Relaxed structures from a DFT study of interstitial N in In2O3 (Ia-3)

They can include metastable forms and reference structures, such as a clean host or a free molecule. Learned potentials proposed many of the starting structures, and made any amorphous part.

A periodic cell (In64NO96, charge +1, net moment 2 μB), relaxed in HSE06:
161
Lattice="0 -10.157 -10.157 0 -10.157 10.157 -10.157 0 10.157" pbc="T T T"
In -2.202 -10.153 -7.638
In -0.012 -7.612 -7.269
O -0.969 -11.592 -6.413
O -1.437 -8.803 -6.072
In -2.581 -12.334 -5.103
In -0.007 -10.11 -5.121
In -0.001 -5.071 -5.064
O -1.491 -13.964 -4.079
O -3.645 -8.819 -4.104
O -4.094 -11.573 -3.729
O -1.325 -11.123 -3.706
O -0.973 -6.518 -3.745
In -2.297 -15.329 -2.605
In -2.883 -10.157 -2.537
In -2.191 -5.085 -2.537
In -5.078 -12.687 -2.2
In -0.025 -7.652 -2.201
O -3.604 -14.22 -1.392
O -6.431 -11.131 -1.423
O -1.356 -9.215 -1.388
O -4.117 -8.728 -1.345
O -0.958 -3.673 -1.331
O -0.816 -13.074 -1.245
O -1.408 -16.429 -0.992
O -3.695 -11.471 -0.962
O -1.424 -6.442 -0.98
In -7.614 -12.356 -0.001
In -5.11 -10.133 0.001
In -2.586 -7.943 -0.003
In -5.056 -5.09 -0.003
In -0.002 -5.103 -0.004
In -2.535 -2.88 -0.001
In -2.671 -12.93 0.14
In -0.095 -10.064 0.166
O -3.638 -16.565 0.958
O -6.522 -8.812 0.975
O -3.665 -6.409 0.975
O -1.423 -1.329 0.965
O -1.545 -11.44 1.151
O -0.974 -18.867 1.328
O -1.354 -14.228 1.34
O -6.047 -11.58 1.342
O -4.109 -3.647 1.348
O -4.151 -13.837 1.372
O -8.818 -11.131 1.423
O -3.773 -9.166 1.437
O -1.045 -8.663 1.39
O -6.424 -6.041 1.423
O -1.339 -4.111 1.42
In -0.019 -12.669 2.232
In -5.101 -7.611 2.201
In 0 -2.543 2.182
In -2.883 -15.236 2.544
In -7.281 -10.16 2.534
In -2.886 -5.072 2.531
In -2.268 -10.108 2.632
In -5.09 -12.692 2.898
In -5.062 -2.54 2.907
O -1.336 -16.182 3.64
O -6.414 -14.287 3.64
O -8.818 -9.17 3.647
O -1.357 -6.071 3.643
O -4.102 -16.659 3.728
O -9.201 -13.825 3.729
O -3.758 -11.14 3.693
O -6.06 -8.74 3.739
O -4.119 -6.493 3.728
O -6.424 -4.093 3.663
O -3.738 -0.956 3.654
O -0.968 -11.582 3.799
O -3.654 -13.893 4.11
O -6.506 -11.503 4.1
O -1.414 -8.817 4.136
O -8.747 -6.414 4.115
O -3.654 -3.742 4.118
In -7.574 -13.074 5.025
In -2.574 -7.301 5.048
In -0.001 -5.162 5.023
In -5.081 -20.302 5.081
In -2.545 -17.425 5.076
In -5.07 -15.246 5.079
In -2.538 -12.363 5.11
In -5.084 -10.165 5.081
In -7.618 -7.948 5.06
In -5.11 -5.084 5.062
In -7.62 -2.872 5.097
O -6.503 -16.577 6.046
O -8.676 -11.466 6.011
O -3.666 -8.824 6.047
O -6.519 -6.424 6.047
O -1.417 -13.898 6.068
O -8.808 -14.339 6.398
O -6.06 -13.816 6.425
O -4.115 -11.577 6.435
O -9.177 -8.747 6.424
O -1.005 -6.526 6.406
O -6.038 -3.662 6.428
O -6.416 -19.343 6.5
O -3.737 -16.208 6.5
O -1.343 -11.127 6.543
O -6.408 -9.179 6.488
O -3.794 -6.082 6.472
O -8.81 -4.108 6.519
In -10.134 -12.746 6.835
In -5.079 -17.774 7.268
In -5.096 -7.632 7.268
In -7.264 -15.234 7.615
In -7.905 -10.127 7.58
In -2.878 -10.144 7.625
In -7.279 -5.091 7.621
In -10.138 -17.748 7.946
In -5.066 -12.701 7.96
O -8.834 -16.145 8.749
O -3.72 -14.261 8.735
O -9.019 -12.173 8.65
O -1.346 -9.106 8.736
O -8.808 -6.128 8.729
O -6.059 -16.658 8.809
O -6.478 -11.144 8.766
O -4.105 -8.721 8.811
O -6.046 -6.508 8.809
O -9.19 -1.403 8.828
O -8.738 -18.939 9.174
O -6.457 -13.911 9.196
O -3.672 -11.49 9.191
O -8.773 -8.967 9.189
O -6.457 -3.743 9.182
N -10.143 -12.134 9.356
In -7.623 -7.314 10.145
In -5.072 -5.097 10.148
In -10.152 -20.293 10.156
In -7.6 -17.427 10.153
In -5.069 -10.137 10.151
In -2.534 -7.933 10.152
In -10.121 -15.295 10.262
In -7.464 -12.43 10.289
O -6.509 -8.825 11.118
O -8.727 -3.752 11.11
O -8.731 -13.905 11.162
O -9.162 -16.685 11.522
O -6.002 -11.552 11.54
O -8.802 -11.139 11.523
O -9.179 -6.531 11.481
O -3.737 -9.167 11.571
O -6.414 -6.07 11.561
In -5.078 -7.616 12.351
In -7.949 -15.245 12.733
In -7.273 -10.15 12.707
In -7.952 -5.091 12.664
In -10.146 -7.624 13.049
O -8.825 -9.208 13.805
O -9.188 -13.806 13.9
O -6.051 -8.732 13.887
O -8.719 -6.445 14.232
O -6.498 -11.497 14.272
In -7.607 -7.97 15.233
In -10.154 -10.165 15.264
O -8.732 -11.498 16.229
O -9.177 -8.719 16.571
In -10.155 -12.696 17.454
In -7.96 -10.15 17.779

A periodic cell (In64NO96, charge +2, net moment 1 μB), relaxed in HSE06:
161
Lattice="0 -10.157 -10.157 0 -10.157 10.157 -10.157 0 10.157" pbc="T T T"
In -2.193 -10.155 -7.641
In -0.003 -7.615 -7.271
O -0.961 -11.594 -6.418
O -1.427 -8.805 -6.075
In -2.572 -12.336 -5.107
O -1.481 -13.966 -4.082
O -3.637 -8.822 -4.108
O -4.085 -11.575 -3.731
O -1.316 -11.127 -3.71
O -0.963 -6.521 -3.748
In -2.287 -15.332 -2.61
In -2.875 -10.161 -2.541
In -2.181 -5.088 -2.541
In -5.07 -12.69 -2.203
In -0.016 -7.655 -2.203
O -3.593 -14.225 -1.396
O -6.424 -11.134 -1.425
O -1.349 -9.218 -1.392
O -4.109 -8.733 -1.349
O -0.948 -3.677 -1.335
O -0.799 -13.093 -1.243
O -1.399 -16.431 -0.996
O -3.686 -11.476 -0.965
O -1.414 -6.446 -0.983
In -7.605 -12.358 -0.005
In -5.1 -10.136 -0.002
In -2.578 -7.947 -0.006
In -5.047 -5.093 -0.006
In -2.526 -2.884 -0.004
In -2.661 -12.936 0.135
In -0.089 -10.07 0.16
O -3.63 -16.569 0.953
O -6.513 -8.814 0.971
O -3.657 -6.412 0.971
O -1.414 -1.332 0.961
O -1.536 -11.447 1.148
O -0.966 -18.87 1.326
O -1.345 -14.234 1.337
O -6.037 -11.583 1.34
O -4.1 -3.65 1.346
O -4.14 -13.842 1.369
O -8.809 -11.133 1.419
O -3.762 -9.169 1.433
O -1.034 -8.669 1.387
O -6.417 -6.044 1.42
O -1.33 -4.114 1.416
In -0.01 -12.672 2.228
In -5.092 -7.614 2.197
In -2.875 -15.239 2.541
In -7.271 -10.163 2.531
In -2.878 -5.075 2.527
In -2.258 -10.113 2.628
In -5.08 -12.696 2.895
In -5.054 -2.543 2.905
O -1.329 -16.185 3.638
O -6.406 -14.291 3.637
O -8.809 -9.174 3.644
O -1.349 -6.073 3.641
O -4.094 -16.662 3.723
O -9.193 -13.829 3.725
O -3.749 -11.143 3.691
O -6.05 -8.744 3.735
O -4.11 -6.495 3.724
O -6.416 -4.096 3.661
O -3.729 -0.958 3.651
O -0.96 -11.585 3.795
O -3.646 -13.895 4.107
O -6.497 -11.507 4.097
O -1.406 -8.819 4.132
O -8.739 -6.418 4.112
O -3.646 -3.743 4.115
In -7.565 -13.078 5.021
In -10.155 -10.113 5.032
In -2.565 -7.303 5.044
In -5.072 -20.305 5.078
In -2.536 -17.427 5.073
In -5.062 -15.249 5.075
In -2.53 -12.365 5.107
In -5.076 -10.168 5.078
In -7.609 -7.953 5.056
In -10.15 -5.074 5.09
In -5.101 -5.087 5.058
In -7.612 -2.876 5.094
O -6.494 -16.581 6.043
O -8.669 -11.47 6.006
O -3.658 -8.826 6.043
O -6.509 -6.428 6.042
O -1.408 -13.9 6.065
O -8.799 -14.342 6.393
O -6.052 -13.82 6.423
O -4.107 -11.579 6.433
O -9.168 -8.752 6.422
O -0.995 -6.527 6.404
O -6.029 -3.666 6.426
O -6.409 -19.346 6.496
O -3.727 -16.211 6.496
O -1.336 -11.129 6.54
O -6.401 -9.183 6.484
O -3.784 -6.084 6.468
O -8.799 -4.111 6.515
In -10.125 -12.75 6.832
In -5.071 -17.777 7.264
In -5.088 -7.635 7.263
In -7.254 -15.236 7.612
In -7.898 -10.13 7.576
In -2.871 -10.147 7.622
In -7.268 -5.094 7.617
In -10.129 -17.75 7.944
In -5.057 -12.704 7.958
O -9.011 -12.171 8.645
O -8.825 -16.146 8.746
O -3.71 -14.264 8.733
O -1.339 -9.107 8.734
O -8.797 -6.131 8.727
O -6.051 -16.66 8.805
O -6.471 -11.145 8.762
O -4.097 -8.724 8.807
O -6.036 -6.51 8.805
O -9.182 -1.404 8.824
O -8.731 -18.939 9.171
O -6.446 -13.912 9.194
O -3.665 -11.493 9.188
O -8.765 -8.97 9.185
O -6.446 -3.745 9.18
N -10.136 -12.14 9.351
In -5.062 -10.14 10.147
In -2.526 -7.938 10.149
In -7.614 -7.315 10.142
In -10.15 -5.105 10.15
In -5.063 -5.1 10.145
In -10.144 -20.295 10.153
In -7.592 -17.429 10.15
In -10.111 -15.295 10.258
In -7.457 -12.431 10.284
O -6.501 -8.827 11.113
O -8.718 -3.754 11.106
O -8.723 -13.907 11.159
O -9.156 -16.686 11.519
O -5.995 -11.555 11.536
O -8.794 -11.142 11.519
O -9.171 -6.533 11.478
O -3.728 -9.17 11.567
O -6.406 -6.073 11.557
In -5.07 -7.62 12.346
In -10.148 -2.546 12.334
In -7.941 -15.248 12.73
In -7.264 -10.153 12.703
In -7.944 -5.094 12.66
In -10.138 -7.627 13.046
O -8.815 -9.211 13.802
O -9.18 -13.811 13.896
O -6.042 -8.736 13.883
O -8.711 -6.449 14.228
O -6.489 -11.501 14.269
In -7.599 -7.974 15.229
In -10.148 -5.165 15.176
In -10.146 -10.168 15.26
O -8.724 -11.502 16.225
O -9.169 -8.722 16.569
In -10.146 -12.698 17.45
In -7.953 -10.153 17.775

A periodic cell (In64NO96, net moment 1 μB), relaxed in HSE06:
161
Lattice="0 -10.157 -10.157 0 -10.157 10.157 -10.157 0 10.157" pbc="T T T"
In -2.194 -10.152 -7.633
In -0.008 -7.613 -7.284
O -0.968 -11.572 -6.455
O -1.425 -8.798 -6.066
In -2.574 -12.329 -5.117
In -0.003 -10.145 -5.103
In -0.004 -5.074 -5.067
O -1.487 -13.93 -4.186
O -3.667 -8.799 -4.109
O -1.415 -11.094 -3.77
O -4.135 -11.571 -3.735
O -0.972 -6.5 -3.737
In -0.119 -12.759 -3.067
In -2.218 -15.266 -2.534
In -2.881 -10.148 -2.548
In -2.188 -5.075 -2.539
In 0.001 -17.77 -2.193
In -5.08 -12.697 -2.196
In -0.001 -7.617 -2.197
O -3.756 -14.268 -1.426
O -1.023 -13.863 -1.396
O -6.419 -11.127 -1.422
O -1.353 -9.159 -1.424
O -4.117 -8.737 -1.346
O -0.961 -3.65 -1.339
O -1.406 -16.591 -0.966
O -3.642 -11.498 -0.978
O -1.42 -6.414 -0.969
In -5.074 -15.225 0.001
In -2.517 -13.035 -0.017
In -7.617 -12.349 -0.004
In -5.073 -10.164 -0.003
In -2.542 -7.967 -0.016
In -5.036 -5.122 -0.004
In 0 -5.078 -0.003
In -2.545 -2.883 -0.002
O -3.651 -16.568 0.969
O -1.41 -11.503 1.008
O -6.495 -8.826 0.969
O -3.64 -6.439 0.976
O -1.426 -1.342 0.952
O -0.968 -18.899 1.337
O -4.087 -13.805 1.343
O -6.044 -11.585 1.341
O -1.319 -14.259 1.405
O -8.811 -11.127 1.413
O -3.727 -9.195 1.419
O -0.973 -8.723 1.356
O -6.406 -6.072 1.435
O -1.346 -4.11 1.42
O -4.11 -3.667 1.351
In -5.073 -7.634 2.198
In -0.002 -2.539 2.178
In -2.873 -15.224 2.533
In -7.272 -10.163 2.534
In -2.882 -5.083 2.536
In -2.199 -10.169 2.551
In -5.074 -12.7 2.882
In -5.053 -2.552 2.926
O -8.811 -9.183 3.647
O -1.348 -6.068 3.642
O -4.107 -16.643 3.734
O -1.343 -16.193 3.655
O -6.421 -14.265 3.661
O -9.194 -13.818 3.714
O -0.964 -11.582 3.75
O -3.734 -11.133 3.666
O -6.047 -8.743 3.737
O -4.106 -6.503 3.734
O -6.421 -4.11 3.667
O -3.739 -0.951 3.654
O -3.659 -13.89 4.113
O -6.498 -11.505 4.103
O -1.42 -8.821 4.107
O -8.746 -6.432 4.12
O -3.664 -3.743 4.107
In -0.007 -5.109 5.045
In -5.086 -20.302 5.09
In -2.543 -17.422 5.074
In -5.082 -15.228 5.087
In -7.626 -13.045 5.068
In -2.538 -12.355 5.087
In -5.077 -10.166 5.077
In -0.001 -10.158 5.087
In -7.616 -7.968 5.07
In -2.543 -7.286 5.074
In -5.084 -5.088 5.081
In -7.62 -2.883 5.092
O -8.736 -11.498 6.037
O -3.66 -8.821 6.046
O -6.505 -6.43 6.047
O -6.507 -16.562 6.057
O -1.422 -13.89 6.057
O -8.839 -14.297 6.434
O -6.071 -13.803 6.443
O -4.115 -11.581 6.43
O -9.184 -8.734 6.414
O -0.981 -6.51 6.416
O -6.049 -3.667 6.423
O -6.43 -19.331 6.504
O -3.737 -16.197 6.5
O -1.347 -11.129 6.505
O -6.413 -9.189 6.496
O -3.744 -6.062 6.494
O -8.814 -4.107 6.517
In -5.084 -17.764 7.273
In -5.081 -7.616 7.269
In -7.29 -15.202 7.63
In -2.883 -10.157 7.618
In -7.948 -10.134 7.595
In -7.273 -5.078 7.622
In -5.086 -12.687 7.977
O -8.806 -16.188 8.738
O -3.71 -14.261 8.735
N -9.617 -11.494 8.671
O -1.344 -9.189 8.732
O -8.814 -6.051 8.734
O -6.055 -16.662 8.813
O -6.469 -11.118 8.785
O -4.101 -8.72 8.806
O -6.045 -6.496 8.811
O -9.182 -1.413 8.812
O -8.825 -12.539 8.909
O -8.735 -18.961 9.183
O -6.407 -13.926 9.232
O -3.678 -11.491 9.19
O -8.71 -8.808 9.176
O -6.504 -3.733 9.188
In -10.131 -15.208 10.142
In -5.078 -10.114 10.141
In -7.612 -17.432 10.163
In -10.142 -10.099 10.232
In -2.529 -7.954 10.159
In -7.609 -7.262 10.153
In -7.392 -12.469 10.404
O -6.498 -8.8 11.141
O -8.736 -3.735 11.117
O -8.685 -13.947 11.236
O -9.185 -16.674 11.493
O -9.183 -6.503 11.495
O -5.94 -11.524 11.571
O -8.754 -11.156 11.585
O -3.731 -9.167 11.573
O -6.416 -6.038 11.575
In -10.139 -12.706 12.374
In -5.071 -7.602 12.355
In -7.951 -15.281 12.736
In -7.259 -10.132 12.725
In -7.96 -5.072 12.686
In -10.149 -7.619 13.043
O -8.815 -9.186 13.82
O -9.189 -13.814 13.933
O -6.046 -8.719 13.903
O -8.73 -6.43 14.247
O -6.498 -11.5 14.279
In -7.62 -7.949 15.248
O -8.735 -11.495 16.215
O -9.19 -8.729 16.579
In -10.154 -12.693 17.437
In -7.961 -10.151 17.778
In -10.155 -10.155 20.307
